We ran PET-OMAD-S (machine-learned potential) on the neutral arsenic vacancy (V_As) in triclinic Mo₂AsS₂ (P1̄) (30-atom supercell, referenced to the pure elements) and found that its defect formation energy is 2.34 eV. When Ir substituting for Ti in karrooite (MgTi2O5) (Cmcm) (1 in 12) is calculated with r²SCAN+rVV10, the net spin moment of the cell is 1 μB and the largest spin moment on one atom is 0.522 μB. We ran PBEsol on the (110) surface of Nb2Ru3Al (P4/mmm) (4.4 Å film) and found that its work function is 4.63 eV. We ran PBEsol on a neutral Bi interstitial in ZnBi2O6 (P-31m) (27-atom cell, from the pure elements) (remark: doubtful: the cells may differ in a second way, such as a distortion that only some of them made, so their differences needn't come from the stated change) and found that its defect formation energy is -3.44 eV. When vanadium-site scandium (Sc_V) (next to 4 Se and 2 Te) in monoclinic ordered MoVSe₃.₅Te₀.₅ (Cm) (on 1 of 4 sublattice sites) is calculated with rVV10, the density of states within about 0.4 eV of the Fermi level is 0.353 states/eV per atom, the spin polarisation near the Fermi level is 26.32 %, the net spin moment of the cell is 2.936 μB and the largest spin moment on one atom is 1.011 μB. We ran PBEsol on tungsten-site niobium (Nb_W) in a sheet of WO₂F₂ (tungsten dioxydifluoride) (Nb doping level: 25%) and found that its height between the outermost atoms is 3.534 Å, its mean distance from the doped site to its 2 nearest neighbours is 1.767 Å and its change in area per atom is 0.391 %. When an isolated sheet of monoclinic ordered MoS₁.₄Se₀.₂Te₀.₄ (Cm) (2L) is calculated with SOGGA (remark: doubtful), the ionization potential is 5.20 eV. We ran SG4 on the (10-10) surface of CdZn2S3 (P31m) (5.8 Å film) (remark: doubtful: it includes the strain energy of another functional's geometry) and found that its surface energy is 0.41 J/m². When the (110) surface of RuOsTe4 (P2/m) (12.8 Å film) is calculated with HISS+SOC, the electron affinity is 3.79 eV. We ran r²SCAN on aluminum-site germanium (Ge_Al) (site 2 of 2) in monoclinic Al₂B₃As₃Sb₂ (C2) (on 1 of 10 sublattice sites) and found that its lattice constant a is 5.287 Å, its lattice constant b is 27.48 Å, its lattice constant c is 3.725 Å, its mean distance from the doped site to its 4 nearest neighbours is 2.516 Å and its change in volume per atom is 0.153 %. When tantalum-site titanium (Ti_Ta) (site 1 of 2) in rhombohedral MoTa₂HfC₃ (R3m) (on 1 of 8 sublattice sites) is calculated with HSE06, the density of states within about 0.4 eV of the Fermi level is 0.163 states/eV per atom. We ran r²SCAN on a neutral Ru-on-Al antisite (8-fold site) in Ru2CoAl3 (P4/nmm) (24-atom cell) and found that its mean outward shift of the defect site's first shell of neighbours is 0.013 Å and its largest shift of a host atom is 0.043 Å. We ran r²SCAN on the (110) surface of TiNb2Mo (Fm-3m) (6.8 Å film) and found that its surface energy is 2.29 J/m². We ran r²SCAN on monoclinic ordered Cd₀.₈Hg₀.₂S₀.₄Te₀.₂Se₀.₄ (Cm) and found that its hole mass (harmonic mean over directions) is 0.221 m_e and its energy of mixing from Cd4HgS2Se3 and Cd4HgS2Te3 in the Cm structure is 8.544 meV/atom. We ran r²SCAN+rVV10 on Cr8N (P42/mnm) (remark: doubtful: the cells may be in different spin or electronic states, so their differences needn't come from the stated change) and found that its density of states within about 0.4 eV of the Fermi level is 0.877 states/eV per atom. We ran r²SCAN on tetragonal Ga₄Co₅Ge (P4/mmm) (remark: doubtful) and found that its bulk modulus is 183 GPa.